We ran transition-state theory on r2SCAN+rVV10 on MoCl5 adsorbed on a full inhibitor layer of (dimethylamino)trimethylsilane (bound by SiMe3(NMe2) + H* → SiC3H9* + C2H7N; 3.0 per nm²) on hydroxylated m-ZrO$_2$($\bar{1}$11) slab carrying 4.5 bridging OH per nm² (cell footprint 1.33 nm², gas pressure set to 10 Pa) (remark: not checked against measurements; with estimated vibrations) and found that its base-10 logarithm of the equilibrium fractional coverage of the intact adsorbate at 400 °C, without reactions is -10.4.

When MoO2Cl2 adsorbed on a-InGaZnO$_4$ (6.9 OH/nm²) (cell footprint 1.16 nm², gas pressure set to 10 Pa) is calculated with transition-state theory on rev-vdW-DF2//r2SCAN+rVV10 (remark: not checked against measurements; one patch of a glass that a learned potential made; the adsorbed molecule has a nearly broken bond; the slab has a lower form), the base-10 logarithm of the equilibrium fractional coverage of the intact adsorbate at 250 °C, without reactions is -0.7.